Calculations on the aqueous cleavage of the Si-Si bond of SiH(OH)-Si on an edge of a ten-atom silicon cage capped with H, as on a (100) face (a cluster model of silicon), by F⁻ with NH4⁺ (associative mechanism, 3 additional explicit waters, preformed etchant complex at 1 mol/L) with ωB97M-V/C-PCM//B3LYP-D4 (remark: this method missed its lab check) yield a Gibbs energy of the reactant complex relative to the separated reactants (25 °C) of 17.7 kJ/mol, a Gibbs energy of the first transition state relative to the separated reactants (Si-F forms, 25 °C) of 43.6 kJ/mol, a Gibbs energy of the first intermediate relative to the separated reactants (adduct, 25 °C) of 28.7 kJ/mol, a Gibbs energy of the second transition state relative to the separated reactants (Si-Si breaks, 25 °C) of 42.6 kJ/mol, a Gibbs energy of the second intermediate relative to the separated reactants (with the bond broken and a new group on the center, 25 °C) of 32.4 kJ/mol and a Gibbs energy of the third transition state relative to the separated reactants (H transfer, 25 °C) of 41.7 kJ/mol.
With ωB97M-V/SMD//B3LYP-D4, we obtain for acid hydrolysis of the Ga–N bond in the GaN cluster model GaCl2(H2O)-NH2 by aqueous H3O⁺ (3 additional explicit water molecules, 1 M etchant, hydrolysis) (remark: this method missed its lab check; includes the metal's uptake of water; the metal may hold too few waters) a Gibbs energy of the reactant complex relative to the separated reactants (25 °C) of 8.8 kJ/mol.
Calculations on the hydrolysis of the Si-P bond of Si(OH)3-PH2 (a cluster model of phosphorus-doped silicon) in aqueous solution (associative route in pure H₂O, 3 explicit waters in addition to the reactants) with r2SCAN-D4/SMD//B3LYP-D4 (remark: this method missed its lab check) yield a Gibbs energy of the reactant complex relative to the separated reactants (25 °C) of 6.6 kJ/mol, a Gibbs energy of the first transition state relative to the separated reactants (Si-O forms, 25 °C) of 55.0 kJ/mol, a Gibbs energy of the first intermediate relative to the separated reactants (adduct, 25 °C) of 49.4 kJ/mol, a Gibbs energy of the second transition state relative to the separated reactants (Si-P breaks and H transfer, 25 °C) of 77.6 kJ/mol, a Gibbs energy of the second intermediate relative to the separated reactants (with the bond broken and a new group on the center, 25 °C) of 44.2 kJ/mol and a Gibbs energy of the third transition state relative to the separated reactants (H transfer, 25 °C) of 54.8 kJ/mol.
With ωB97M-V/SMD//B3LYP-D4, we obtain for the wet-etch step in which aqueous NH2OH, reacting through its O, breaks the Ta-O bond of TaO(OH)2-OTaO(OH)2 (cluster model for Ta2O5) (plus 3 explicit H2O, etchant conc. 1 M, route beginning with attachment of the incoming group to the metal) (remark: this method missed its lab check; includes the metal's uptake of water; the metal may hold too few waters; forms with a further bridge, which can be much lower, were left out) a Gibbs energy of the reactant complex relative to the separated reactants (25 °C) of -74.9 kJ/mol, a Gibbs energy of the first transition state relative to the separated reactants (Ta-O forms and H transfer, 25 °C) of -68.4 kJ/mol, a Gibbs energy of the first intermediate relative to the separated reactants (with the bond whole and a new group other than water on the metal, 25 °C) of -112.2 kJ/mol, a Gibbs energy of the second transition state relative to the separated reactants (H transfer, 25 °C) of -75.4 kJ/mol, a Gibbs energy of the second intermediate relative to the separated reactants (with the bond whole and a new group other than water on the metal, 25 °C) of -87.6 kJ/mol and a Gibbs energy of the third transition state relative to the separated reactants (Ta-O breaks, 25 °C) of -49.1 kJ/mol.
With r2SCAN-D4/SMD//B3LYP-D4, we obtain for the reaction of the NH2O⁻ ion with GeH(SiH3)2-H (a cluster model of SiGe) in water that breaks the Ge-H bond (extra explicit H2O: 3, etchant: 1 mol/L, pathway: direct, no adduct) (remark: this method missed its lab check) a Gibbs energy of the reactant complex relative to the separated reactants (25 °C) of 27.7 kJ/mol, a Gibbs energy of the transition state relative to the separated reactants (Ge-O forms, Ge-H breaks and 2 H transfers, 25 °C) of 112.8 kJ/mol and a Gibbs energy of the product complex relative to the separated reactants (25 °C) of 26.2 kJ/mol.
Calculations on the splitting of the silicon–bromine bond of Si(SiH3)3–Br (a cluster mimicking silicon etched with a halogen) by OH⁻ in water (without additional explicit water molecules, etchant 1 mol L⁻¹, direct path (no adduct)) with DLPNO-CCSD(T)/CBS//B3LYP-D4 plus ωB97M-V/SMD solvation (remark: this method missed its lab check; with so few waters the separated reactants lie too high, so the etchant seems too reactive) yield a Gibbs energy of the reactant complex relative to the separated reactants (25 °C) of 18.2 kJ/mol and a Gibbs energy of the product complex relative to the separated reactants (25 °C) of -133.0 kJ/mol.
With ωB97M-V/SMD//B3LYP-D4, we obtain for neutral Si–N hydrolysis of Si(NH2)3-NH2 (Si3N4 cluster model) in water (associative route in pure H₂O, 4 explicit waters in addition to the reactants) (remark: this method missed its lab check) a Gibbs energy of the reactant complex relative to the separated reactants (25 °C) of 11.5 kJ/mol, a Gibbs energy of the first transition state relative to the separated reactants (Si-O forms, 25 °C) of 75.7 kJ/mol, a Gibbs energy of the first intermediate relative to the separated reactants (adduct, 25 °C) of -6.9 kJ/mol, a Gibbs energy of the second intermediate relative to the separated reactants (adduct, 25 °C) of -4.7 kJ/mol, a Gibbs energy of the second transition state relative to the separated reactants (Si-N breaks, 25 °C) of -4.3 kJ/mol and a Gibbs energy of the product complex relative to the separated reactants (25 °C) of -71.2 kJ/mol.
With PBE0-D3(BJ)/SMD//B3LYP-D4, we obtain for the aqueous cleavage of the Si-O bond of Si(CH3)3-OH (a cluster model of a low-k organosilicate) by OH⁻ (associative pathway, 3 additional explicit waters, etchant concentration 1 mol/L) (remark: this method missed its lab check) a Gibbs energy of the reactant complex relative to the separated reactants (25 °C) of 5.4 kJ/mol, a Gibbs energy of the first transition state relative to the separated reactants (Si-O forms, 25 °C) of 80.2 kJ/mol, a Gibbs energy of the intermediate relative to the separated reactants (adduct, 25 °C) of 69.6 kJ/mol, a Gibbs energy of the second transition state relative to the separated reactants (Si-O breaks, 25 °C) of 82.4 kJ/mol and a Gibbs energy of the product complex relative to the separated reactants (25 °C) of 6.2 kJ/mol.
Calculations on the reaction in which H2SO5 oxidises the Ge–Ge bond of the germanium model fragment GeH(GeH3)2-GeH3 in an aqueous medium (concerted oxidation pathway, 3 extra explicit waters, 1 mol L⁻¹ pre-associated etchant) with LC-ωPBE-D3(BJ)/SMD//B3LYP-D4 (remark: this method missed its lab check) yield a Gibbs energy of the reactant complex relative to the separated reactants (25 °C) of 25.7 kJ/mol, a Gibbs energy of the transition state relative to the separated reactants (2 Ge-O bonds form, Ge-Ge breaks and O-O breaks, 25 °C) of 165.1 kJ/mol and a Gibbs energy of the product complex relative to the separated reactants (25 °C) of -356.6 kJ/mol.
With r2SCAN-D4/SMD//B3LYP-D4, we obtain for the cleavage of the Sc–O bond by aqueous F⁻ in the ScCl2(H2O)-OSc(OH)2(H2O) cluster model of Sc2O3 (plus 3 explicit H2O, etchant conc. 1 M, route beginning with attachment of the incoming group to the metal) (remark: this method missed its lab check; includes the metal's uptake of water; the metal may hold too few waters; forms with a further bridge, which can be much lower, were left out) a Gibbs energy of the reactant complex relative to the separated reactants (25 °C) of -86.7 kJ/mol, a Gibbs energy of the first transition state relative to the separated reactants (Sc-F forms, 25 °C) of -51.7 kJ/mol, a Gibbs energy of the intermediate relative to the separated reactants (with the bond whole and a new group other than water on the metal, 25 °C) of -117.3 kJ/mol, a Gibbs energy of the second transition state relative to the separated reactants (Sc-O breaks and H transfer, 25 °C) of -75.9 kJ/mol and a Gibbs energy of the product complex relative to the separated reactants (25 °C) of -92.9 kJ/mol.
With ωB97M-V/SMD//B3LYP-D4, we obtain for the aqueous cleavage of the Si-O bond of Si(OH)2F-OSi(OH)3 (a cluster model of SiO2) by HF2⁻ (no further explicit waters, etchant at 1 mol/L, associative path) (remark: this method missed its lab check; with so few waters the separated reactants lie too high, so the etchant seems too reactive) a Gibbs energy of the reactant complex relative to the separated reactants (25 °C) of -16.2 kJ/mol, a Gibbs energy of the first transition state relative to the separated reactants (Si-F forms, 25 °C) of 1.9 kJ/mol, a Gibbs energy of the intermediate relative to the separated reactants (adduct, 25 °C) of -16.8 kJ/mol, a Gibbs energy of the second transition state relative to the separated reactants (Si-O breaks and H transfer, 25 °C) of 20.9 kJ/mol and a Gibbs energy of the product complex relative to the separated reactants (25 °C) of -37.6 kJ/mol.
Calculations on the aqueous cleavage of the Si-H bond of Si(OSiH3)(SiH3)2-H (a cluster model of silicon's native oxide) by F⁻ with NH4⁺ (associative mechanism, 3 additional explicit waters, preformed etchant complex at 1 mol/L) with r2SCAN-D4/SMD//B3LYP-D4 (remark: this method missed its lab check) yield a Gibbs energy of the reactant complex relative to the separated reactants (25 °C) of 17.7 kJ/mol, a Gibbs energy of the intermediate relative to the separated reactants (adduct, 25 °C) of 31.7 kJ/mol, a Gibbs energy of the second transition state relative to the separated reactants (Si-H breaks and H transfer, 25 °C) of 59.8 kJ/mol and a Gibbs energy of the product complex relative to the separated reactants (25 °C) of -46.1 kJ/mol.
With ωB97M-V/C-PCM//B3LYP-D4, we obtain for the aqueous cleavage of the Si-O bond of SiH(SiH3)2-OH (a cluster model of silicon) by OH⁻ (associative pathway, 3 additional explicit waters, etchant concentration 1 mol/L) (remark: this method missed its lab check) a Gibbs energy of the reactant complex relative to the separated reactants (25 °C) of -18.0 kJ/mol, a Gibbs energy of the first transition state relative to the separated reactants (Si-O forms, 25 °C) of 31.3 kJ/mol, a Gibbs energy of the intermediate relative to the separated reactants (adduct, 25 °C) of 7.2 kJ/mol, a Gibbs energy of the second transition state relative to the separated reactants (Si-O breaks and H transfer, 25 °C) of 32.3 kJ/mol and a Gibbs energy of the product complex relative to the separated reactants (25 °C) of -18.0 kJ/mol.
With LC-ωPBE-D3(BJ)/SMD//B3LYP-D4, we obtain for the NH3-aided Si-O hydrolysis step in the aqueous etching of borosilicate glass (cluster model Si(OH)3-OB(OH)2) (associative pathway, 3 additional explicit waters, etchant concentration 1 mol/L) (remark: this method missed its lab check) a Gibbs energy of the reactant complex relative to the separated reactants (25 °C) of 9.2 kJ/mol, a Gibbs energy of the first transition state relative to the separated reactants (Si-O forms and H transfer, 25 °C) of 48.7 kJ/mol, a Gibbs energy of the intermediate relative to the separated reactants (adduct, 25 °C) of 28.7 kJ/mol, a Gibbs energy of the second transition state relative to the separated reactants (Si-O breaks, 25 °C) of 53.5 kJ/mol and a Gibbs energy of the product complex relative to the separated reactants (25 °C) of 12.7 kJ/mol.
Calculations on the wet-etch step in which aqueous F⁻ together with NH4⁺ breaks the Si-Ge bond of SiH(OH)2-GeH3 (cluster model for SiGe) (associative mechanism, 3 additional explicit waters, preformed etchant complex at 1 mol/L) with ωB97M-V/C-PCM//B3LYP-D4 (remark: this method missed its lab check) yield a Gibbs energy of the reactant complex relative to the separated reactants (25 °C) of 12.3 kJ/mol, a Gibbs energy of the first transition state relative to the separated reactants (Si-F forms, 25 °C) of 32.4 kJ/mol, a Gibbs energy of the first intermediate relative to the separated reactants (adduct, 25 °C) of 21.7 kJ/mol, a Gibbs energy of the second transition state relative to the separated reactants (Si-Ge breaks, 25 °C) of 27.8 kJ/mol, a Gibbs energy of the second intermediate relative to the separated reactants (with the bond broken and a new group on the center, 25 °C) of 2.4 kJ/mol and a Gibbs energy of the third transition state relative to the separated reactants (H transfer, 25 °C) of 11.6 kJ/mol.
With LC-ωPBE-D3(BJ)/SMD//B3LYP-D4, we obtain for the aqueous cleavage of the Si-O bond of SiF-O at a bridgehead of the cage Si(OSiH2O)3SiH (a cluster model of SiO2) by HF (associative pathway, 3 additional explicit waters, etchant concentration 1 mol/L) (remark: this method missed its lab check) a Gibbs energy of the reactant complex relative to the separated reactants (25 °C) of 33.6 kJ/mol, a Gibbs energy of the first transition state relative to the separated reactants (Si-F forms and H transfer, 25 °C) of 57.5 kJ/mol, a Gibbs energy of the first intermediate relative to the separated reactants (adduct, 25 °C) of 37.9 kJ/mol, a Gibbs energy of the second intermediate relative to the separated reactants (adduct, 25 °C) of 40.3 kJ/mol, a Gibbs energy of the third transition state relative to the separated reactants (Si-O breaks, 25 °C) of 43.7 kJ/mol and a Gibbs energy of the product complex relative to the separated reactants (25 °C) of 15.6 kJ/mol.